Simulation summary

gas-phase ligand-exchange TS for AlF3 + SiCl4 → AlClF2 + SiCl3F, along the singlet reaction coordinate
functional: ωB97X-D3(BJ)
Si-F distance (forming bond): 1.82 Å
Si-F Mayer bond order (forming bond): 0.63

reaction of SiF4 with HCl to form SiClF3 and HF in the gas phase
functional: ωB97X-D3(BJ)
Si-F distance (reacting bond in the first reactant): 1.57 Å
Si-F Mayer bond order (reacting bond in the first reactant): 1.20
Hirshfeld charge on the Si in the first reactant: 0.69 e
H-Cl distance (reacting bond in the second reactant): 1.28 Å
H-Cl Mayer bond order (reacting bond in the second reactant): 0.99

gas-phase ligand-exchange TS for MoOF4 + SiH(CH3)3 → MoH(O)F3 + SiF(CH3)3, along the singlet reaction coordinate
functional: ωB97X-D3(BJ)
Si-F distance (forming bond): 2.04 Å
Si-F Mayer bond order (forming bond): 0.37

second intermediate in the aqueous cleavage of the Si-F bond of Si(OH)F2-F by water (helped by HF), 3 further explicit waters, etchant at 1 mol/L, associative path; at this point: adduct
functional: B3LYP-D4/C-PCM
Si-F distance (bond to the leaving group): 1.636 Å

the product complex of the gas-phase ligand exchange RhF6 + SiH2Cl2 → RhClF5 + SiH2ClF, quartet
functional: ωB97X-D3(BJ)
Si-F distance (bond that the reaction forms): 1.59 Å
Si-F Mayer bond order (bond that the reaction forms): 1.20

gaseous SiF3(NMe2), name: (dimethylamino)trifluorosilane
functional: ωB97X-D3(BJ)
Si-F distance (center to ligand): 1.582 Å
Si-N distance: 1.673 Å
smallest F-Si-F angle: 105 degrees
largest F-Si-F angle: 110 degrees
smallest F-Si-N angle: 110 degrees
largest F-Si-N angle: 116 degrees

the gas-phase ligand exchange SiF4 + SiH2Cl2 → SiClF3 + SiH2ClF
functional: ωB97X-D3(BJ)
Si-F distance (reacting bond in the first reactant): 1.57 Å
Si-F Mayer bond order (reacting bond in the first reactant): 1.20
Hirshfeld charge on the Si in the first reactant: 0.69 e
Si-Cl distance (reacting bond in the second reactant): 2.04 Å
Si-Cl Mayer bond order (reacting bond in the second reactant): 1.18
Hirshfeld charge on the Si in the second reactant: 0.35 e

gaseous SiF2(NH3)⁺, doublet, cation of: amminedifluorosilicon
functional: ωB97X-D3(BJ)
Si-F distance (center to ligand): 1.567 Å
Si-N distance: 1.895 Å
F-Si-F angle: 113 degrees
F-Si-N angle: 100 degrees

the transition state of the gas-phase ligand exchange TiF4 + SiH2I2 → TiF3I + SiH2FI, singlet path
functional: ωB97X-D3(BJ)
Si-F distance (forming bond): 1.79 Å
Si-F Mayer bond order (forming bond): 0.62

the transition state of the gas-phase reaction HF + Si(NH2)(OSiH3)3 → NH3 + SiF(OSiH3)3, singlet path; second reactant: a molecular model of an amino group on oxide; surface modeled: silicon oxynitride
functional: ωB97X-D3(BJ)
Si-F distance (forming bond): 2.37 Å
Si-F Mayer bond order (forming bond): 0.25

the transition state of the gas-phase ligand exchange SiF4 + BH3 → SiHF3 + BH2F, singlet path
functional: ωB97X-D3(BJ)
Si-F distance (breaking bond): 1.78 Å
Si-F Mayer bond order (breaking bond): 0.67
B-H distance (breaking bond): 1.29 Å
B-H Mayer bond order (breaking bond): 0.54
Si-H distance (forming bond): 1.67 Å
Si-H Mayer bond order (forming bond): 0.44

the first transition state in the aqueous cleavage of the Si-F bond of Si(SiH3)3-F (a cluster model of silicon after a halogen's etch) by OH⁻, 6 further explicit waters, etchant at 1 mol/L, associative path; at this point: Si-O forms and H transfer
functional: B3LYP-D4/C-PCM
Si-F distance (bond to the leaving group): 1.735 Å
magnitude of the imaginary frequency: 500 cm-1
Si-O distance (forming bond): 2.198 Å
angle between the forming bond and the bond to the leaving group: 179 degrees

gas-phase reaction MoOCl4 + SiF(OSiH3)3 → Mo(OSi(OSiH3)3)Cl4F, second reactant: a molecular model of a fluoride; surface modeled: silica
functional: ωB97X-D3(BJ)
Si-F distance (broken bond, in the product): 5.04 Å
Si-F Mayer bond order (broken bond, in the product): 0.00
Mo-F distance (new bond in the product): 1.84 Å
Mo-F Mayer bond order (new bond in the product): 0.97
Si-O distance (new bond in the product): 1.69 Å
Si-O Mayer bond order (new bond in the product): 0.86

gaseous SiF3(NEt2)
functional: PBE0-D3(BJ)
Si-F distance (centre to ligand): 1.578 Å
Si-N distance (centre to ligand): 1.671 Å
intrinsic atomic orbital charge on the central Si: 1.98 e
Bader charge on the central Si: 3.29 e

the transition state of the gas-phase reaction WF6 + Si(NH2)4 → W(NH2)F5 + SiF(NH2)3, singlet path; second reactant: a molecular model of an amino group; surface modeled: silicon nitride
functional: ωB97X-D3(BJ)
Si-F distance (forming bond): 1.96 Å
Si-F Mayer bond order (forming bond): 0.41

the first intermediate in the aqueous cleavage of the Si-F bond of Si(OH)3-F by water (helped by H3PO4), 3 further explicit waters, etchant at 1 mol/L, associative path; at this point: adduct
functional: B3LYP-D4/C-PCM
Si-F distance (bond to the leaving group): 1.687 Å